First-principles data

Calculations on PdCrSb2 (P-3m1, No. 164) with PBEsol (remark: without LO-TO splitting) yield a highest-frequency Γ mode without LO–TO splitting of 243 1/cm. With vdW-DF-C09, we obtain for K2PtC2 (P-3m1, No. 164) (remark: doubtful: it includes the strain energy of another functional's geometry) a formation energy per atom of -0.03 eV atom⁻¹. Calculations on substitutional antimony on the silicon site (SbSi) (site 3 of 5) in silicon carbide (P3m1, No. 156) (sublattice concentration 1/20) with PET-OMAD-S (machine-learned potential) yield a substitutional energy of 3.54 eV. With r2SCAN, we obtain for rocksalt yttrium nitride(001) (Fm-3m, No. 225) (17.2 Å thick) an EA of 2.76 eV. With PET-MAD-S 1.6 (machine-learned potential), we obtain for the (010) surface of marcasite FeTe2 (Pnnm) (15.4 Å film) a surface formation energy of 0.82 J m⁻². Calculations on TlGaPAs(11-20) (R3m, No. 160) (6.2 Å thick) with LDA yield a surface formation energy of 0.68 J m⁻². Calculations on substitutional bismuth on the germanium site (BiGe) (site 3 of 3) in Ge3Si3N8 (Pm, No. 6) (sublattice concentration 1/6) with PET-OMat-S (machine-learned potential) yield a substitutional energy of 5.47 eV. With PBE, we obtain for BaSrZr2O6(100) (I-42m, No. 121) (8.8 Å thick) an average nearest-neighbour interatomic distance of 2.149 angstrom, a slab thickness between the outermost nuclei of 7.885 angstrom and a minimum distance between any two atoms of 1.930 angstrom. With PBE, we obtain for IrCoSi2(010) (Pmc2_1, No. 26) (18.6 Å thick) a work function φ of 4.69 eV. With LDA, we obtain for Si4Ge3C (Pm, No. 6) (remark: doubtful: it includes the strain energy of another functional's geometry) an alloy formation enthalpy from the Ama2 parent compounds SiGe and SiC of 92.48 meV atom⁻¹. Calculations on wurtzite magnesium telluride(10-10) (7.9 Å thick) with r²SCAN+D4 yield an EA of 2.96 eV. Calculations on a neutral Cu interstitial in SiGe (C2/m) (under -1% of biaxial strain in the (11-20) plane ({110} on the underlying cubic axes), 36-atom cell) with PBEsol yield a largest displacement magnitude among host-lattice atoms of 0.123 angstrom. Calculations on diamond cubic silicon(001) (Fd-3m, No. 227) (9.5-Å-thick slab passivated with hydrogen) with PBEsol yield an ionization potential of 5.05 eV. With HSE06@PBE, we obtain for the (110) surface of zircon-type YAsO4 (I41/amd) (7.5 Å film) a calculated lowest direct band-gap energy E_dir of 5.488 eV. With r2SCAN, we obtain for a neutral Si vacancy (site 2 of 6) in Pt3Ni5Si8 (Cm) (32-atom cell, from the pure elements) (remark: doubtful: it includes the strain energy of another functional's geometry) a ΔEf of 1.68 eV. Calculations on GaAl4Sb5(100) (Imm2, No. 44) (8.7 Å thick) with AM05 yield an EA of 3.84 eV.